With GGA-PBEsol, we obtain for Cd₃Se₂Te in P3m1 ((0001) in-plane biaxial strain of +3%) (remark: doubtful: the gap is so narrow that the bands may be inverted) a harmonic average of the effective mass of holes over crystal directions of 0.159 m0.